Computed values

Fe2Pt3Pd7 (space group #12), +1.8% [010]/[100] shear strain by mTASK => near-Fermi-level density of states (DOS, window half-width ≈ 0.4 eV) 0.719 states/eV per atom, spin polarisation near the Fermi level -28.43 %, largest local magnetic moment (spin contribution) 3.717 μ_B
Zr3Pt4P4 (space group #121) by HISS => volume per atom 19.1 Å^3/atom
Sr2CoB2O6 (space group #12), under biaxial strain of +3% in the (001) plane by PBEsol => total magnetic moment per atom 0.27 μB per atom
LuSe2 (space group #12) by PBEsol => volume per atom 25.6 Å^3/atom
BaSb5O8 (space group P4/m) by PET-MAD-S 1.6 (machine-learned potential) => frequency of the lowest Γ-point optical mode (negative values denote imaginary frequencies) -210.5 1/cm
Sr2FeCuO4 (space group #12) by PBE0 => total magnetic moment per atom 0.00 μB per atom
PtRuCu2Al6 (space group #156) by GAM => volume per atom 15.5 Å^3/atom
Ba2Mg3Sb2O2 (space group #139) by HSE06 => calculated lowest direct bandgap 1.614 eV
SnGeSi6 (space group #82), under biaxial strain of +2.4% in the (100) plane by r²SCAN => electron effective mass m* 0.27 mₑ
HgGaCl4 (space group #2), -1.2% axial strain in the [100] direction by HSE06+D3 => calculated lowest direct bandgap 4.131 eV, E(ε) − E(0) 0.284 meV/atom, applied uniaxial stress (σ > 0 for tension) -0.154 GPa
NaMoIn2F6 (space group #123), P4/mmm ordered phase, 33% dissimilar pairs by LDA => total magnetic moment per atom 0.30 μB per atom
Pb2Sn2AsSb3 (space group #5), constrained to the Cd2Sn2AsSb3 lattice by PBEsol => near-Fermi-level density of states (DOS, window half-width ≈ 0.2 eV) 0.330 states/eV per atom
KGa6 (space group #221) by r²SCAN => G_VRH 9.00 GPa, VRH Young's modulus 24.88 GPa, elastic tensor component C11 84.15 GPa, elastic tensor component C12 10.55 GPa, elastic tensor component C44 1.48 GPa, isotropic Poisson ratio (VRH) 0.382
K2Li2SrP2 (space group #166) by MACE-MPA-0 (machine-learned potential) (remark: without LO-TO splitting) => highest phonon wavenumber at q = 0 (without LO–TO splitting) 336 1/cm
lead(II) metasilicate (PbSiO3) (space group #221) by WC => electron effective mass m* 0.31 mₑ
BaSr2FeO5 (space group #71), ferromagnetic order by SCAN+rVV10 (remark: doubtful: the k-mesh, or the interpolation on it, may be too coarse) => total magnetic moment per atom 0.31 μB per atom
Pt3Al (space group #221), under biaxial strain of +1% in the (111) plane by r²SCAN => a 3.907 Å, density 17.06 g/cm3, nearest-neighbor distance averaged over all atoms 2.746 Å, minimum distance from Pt to its nearest neighbors 2.746 Å, largest Pt–ligand distance in the first coordination shell 2.779 Å, strain perpendicular to the (111) plane -0.813 %; vs measured: unstrained Pt3Al (Cu3Au type, Pm-3m): a = 3.876 Å; unstrained Pt3Al (phase not stated): density = 17.453 g/cm³ (X-ray)
Ti5Ru3 (space group P4/mmm) by TPSS => near-Fermi-level density of states (DOS, window half-width ≈ 0.2 eV) 0.712 states/eV per atom
C5N4 (space group #161) by rev-vdW-DF2 => G_VRH 8.72 GPa, VRH Young's modulus 20.06 GPa, elastic tensor component C11 20.60 GPa, elastic tensor component C12 2.22 GPa, elastic tensor component C13 2.83 GPa
Hf2Cu2AlSiAs2 (space group P-4m2) by r²SCAN => heat of formation -0.54 eV/atom
Rb2K2AuBr2Cl (space group #10) by HSE06 => calculated energy gap 3.73 eV
MgY2Ni4Sn3 (space group P-4m2) by OFR2 => near-Fermi-level density of states (DOS, window half-width ≈ 0.2 eV) 0.677 states/eV per atom
Sn2WMoSe8 (space group #156), +6.75% [0001]/[1-100] shear strain by BEEF-vdW => near-Fermi-level density of states (DOS, window half-width ≈ 0.4 eV) 0.275 states/eV per atom
SrCu2Se4 (space group #88), under biaxial strain of +2.4% in the (001) plane by r²SCAN => volume per atom 25.0 Å^3/atom